Calculated properties

## elemental silicon, In_{Si}–C_{i} complex, charge 0, spin 1/2, about Cs symmetry, nucleus: Si with 1 C at 1.80 Å, 3 Si at 2.33 to 2.48 Å and 1 In at 3.02 Å, 1.8 Å from the atom with the most spin
HSE06 results
remark: sensitive to the k-mesh
net unpaired spin inside the atomic Voronoi polyhedron: 0.007 electrons
Ns↑ − Ns↓ in the atom's PAW sphere: -0.004 electrons
PAW-sphere p spin population of the atom: -0.012 electrons
d-orbital spin population in the atom's PAW sphere: 0.014 electrons